Computed values

## Ca2Ni3Ge2Si2 in Cmcm, No. 63
DFT-r2SCAN results
volumetric mass density: 5.10 g/cm³
formation energy with respect to competing phases: 21 meV/atom
E_coh: 4.51 eV atom⁻¹
DOS(E_F): 0.48 per eV per atom

## Sr(OH)F·H2O in Pmc21, No. 26, compare: mixture
RPBE results
RPBE band gap: 5.14 eV

## KZnFeF6 in Imma, No. 74
r2SCAN+U results
maximum on-site magnetic moment: 4.07 μB
magnetization: 0.00 T
ferromagnetic stabilization energy relative to the lowest competing magnetic order: -37.5 meV per magnetic atom

## K2MgPdF6 in Pmma
DFT-r2SCAN results
calculated smallest direct gap: 2.13 eV